Compound, Space group, System, Method, Remark, Result
HfTi2SiO8, Pmm2, -, GGA-PBE, -, hole mass (harmonic mean over directions) 1.919 m_e
InGaAl2Se6, Cm, (001) plane strained biaxially by +2.4%, GLLB-SC, doubtful, hole mass (harmonic mean over directions) 0.828 m_e
PbFe2SnO6, R3, -, GGA-PBE, -, hole mass (harmonic mean over directions) 1.740 m_e; largest spin moment on one atom 3.748 μB
Ba3ZrTi2O9, Pmm2, 3 GPa, GGA-PBEsol, doubtful, hole mass (harmonic mean over directions) 1.252 m_e
SiO2, P6222, -, GGA-PBE, doubtful, hole mass (harmonic mean over directions) 2.992 m_e
Ge4Si, C2/m, -, GGA-PBE, doubtful: the gap is so narrow that the bands may be inverted, hole mass (harmonic mean over directions) 0.041 m_e
K5AgS3, P-62m, -, LDA, doubtful, hole mass (harmonic mean over directions) 3.889 m_e
Sn9Si3O16, C222, -, GGA-PBEsol, -, hole mass (harmonic mean over directions) 1.540 m_e
Sr2HfTiO6, P4/m, -, r²SCAN, -, hole mass (harmonic mean over directions) 1.244 m_e
Sr2Bi2O5, P21/c, -, GGA-PBE, doubtful, hole mass (harmonic mean over directions) 1.205 m_e
WMo4S10, Cm, -, GFN1-xTB (tight binding), -, hole mass (harmonic mean over directions) 0.886 m_e; shear modulus (Hill average) 28.69 GPa; Young's modulus (Hill average) 73.21 GPa; Poisson's ratio (Hill average) 0.276
ScInN2, Pmn21, -, WC, -, hole mass (harmonic mean over directions) 1.099 m_e